A neutral palladium monovacancy (next to 4 Ga, 2 Mg and 6 Pd) in MgPd5Ga2 (#139) (32-atom host supercell) was studied in r2SCAN, where its mean outward shift of the defect site's first shell of neighbours equals -0.045 Å and its largest shift of a host atom equals 0.226 Å. A nickel atom occupying a copper lattice site in La8CoCu2 (#12) (1-in-6 replacement) was studied in HSE12, where its density of states within about 0.4 eV of the Fermi level equals 0.788 states/eV per atom.